Formula; Space group; Case; Method; Remark; Calculated bandgap [eV]; experiment
Rb3VO4; #121; -; r2SCANh; -; 4.55; -
MgCd4SeTe4; Imm2; -; r2SCAN0; -; 2.57; -
zinc-blende AlAs; F-43m; +2.4% shear strain between [001] and [110]; r2SCAN meta-GGA; -; 1.68; unstrained AlAs (F-43m): band gap 2.23 eV
ordered Ba0.5Sr0.5Cu2O3; #12; -; DFT-LDA; -; 0.00; -
ordered Nb0.5Ta0.5; #65; on the lattice of NbMo; r2SCAN+D3(BJ); -; 0.00; -
Rb2LiYBr6; #225; on the lattice of Rb2LiYCl6; HSE06 hybrid DFT; -; 5.18; -
SnSi9; R3m; -; GFN1-xTB (tight binding); doubtful: the gap is so narrow that the bands may be crossed or inverted; 0.12; -
KYRuH6; #216; -; DFT (PBEsol); -; 2.18; -